amorphous Al2O3 with 7.2 × 10¹⁴ F atoms/cm², aniline adsorbed, surface cell area 1.11 nm²
functional: optB88-vdW//r2SCAN+rVV10
remark: not checked against measurements; includes a rearrangement of the surface; one patch of a glass that a learned potential made; the slab has a lower form
adsorption energy of the intact molecule, negative when bound: -2.09 eV

amorphous Si3N4 with 4.3 NH2 and 4.3 NH per 100 Å² of surface, MoO2Cl2 adsorbed on a full inhibitor layer of methanesulfonic acid (bound by MeSO3H + NH2* → CH3SO3* + NH3; 3.4 per nm²), surface cell area 1.16 nm²
functional: optB88-vdW//r2SCAN+rVV10
remark: not checked against measurements; one patch of a glass that a learned potential made; the slab has a lower form
adsorption energy of the intact molecule, negative when bound: -0.81 eV

hydroxylated monoclinic ZrO2(-111) facet bearing 4.5 bridging OH groups per square nanometer, tetrakis(dimethylamido)hafnium adsorbed on a full inhibitor layer of butanethiol (bound by BuSH + OH* → C4H9S* + H2O; 3.0 per nm²), surface cell area 1.33 nm²
functional: rev-vdW-DF2//r2SCAN+rVV10
remark: not checked against measurements
adsorption energy of the intact molecule, negative when bound: -0.88 eV

bare (110) face of tungsten, trimethylaluminium adsorbed, surface cell area 1.13 nm²
functional: optB88-vdW//r2SCAN+rVV10
remark: not checked against measurements
adsorption energy of the intact molecule, negative when bound: -1.70 eV

amorphous SiO2 with 4.1×10¹⁴ OH/cm², bis(cyclopentadienyl)ruthenium adsorbed on a full inhibitor layer of acetic acid (bound by AcOH + OH* → C2H3O2* + H2O; 3.4 per nm²), less one molecule per cell,, surface cell area 1.45 nm²
functional: rev-vdW-DF2//r2SCAN+rVV10
remark: not checked against measurements; one patch of a glass that a learned potential made; the slab has a lower form
adsorption energy of the intact molecule, negative when bound: -0.55 eV

bare (111) face of copper, tetrakis(dimethylamido)hafnium adsorbed on a full inhibitor layer of butylphosphonic acid (bound by BuPO3H2 → PC4H10O3* + ½ H2; 5.4 per nm²), less one molecule per cell,, surface cell area 1.48 nm²
functional: optB88-vdW//r2SCAN+rVV10
remark: not checked against measurements; the reference layer relaxed to a lower form
adsorption energy of the intact molecule, negative when bound: -0.74 eV

bare (110) face of molybdenum, RuO4 adsorbed, surface cell area 1.12 nm²
functional: rev-vdW-DF2//r2SCAN+rVV10
remark: this method missed its lab check on desorption
adsorption energy of the intact molecule, negative when bound: -8.10 eV

bare TiN(100), tricarbonyl(1,3-cyclohexadiene)ruthenium adsorbed on a full inhibitor layer of butanethiol (bound by BuSH → C4H9S* + ½ H2; 5.6 per nm²), 1.78 nm² cell
functional: optB88-vdW//r2SCAN+rVV10
remark: not checked against measurements; its electronic state is in doubt; the reference layer relaxed to a lower form
adsorption energy of the intact molecule, negative when bound: -0.54 eV

amorphous HfO2 with 6.7 OH per nm², tetrakis(dimethylamido)hafnium adsorbed on a full inhibitor layer of butanethiol (bound by BuSH + OH* → C4H9S* + H2O; 3.3 per nm²), less one molecule per cell,, 1.19 nm² cell
functional: optB88-vdW//r2SCAN+rVV10
remark: not checked against measurements; one patch of a glass that a learned potential made
adsorption energy of the intact molecule, negative when bound: -1.09 eV

bare Ru(0001), tetrakis(dimethylamido)hafnium adsorbed on a full inhibitor layer of acetylacetone (enol) (bound by Hacac → C5H7O2* + ½ H2; 2.5 per nm²), 1.57 nm² cell
functional: r2SCAN+rVV10
remark: not checked against measurements
adsorption energy of the intact molecule, negative when bound: -0.98 eV